Q: What does PBE+D3(BJ) give for ZnNS3 in C2/m?
A: The computed band gap is 0.00 eV.

Task: estimate the r²SCAN result for rhombohedral HfC in R3m.
Answer: volume 15.7 Å³/atom